1. Nd3TaO7 (C2221): PBEsol volumetric mass density 7.58 g/cm3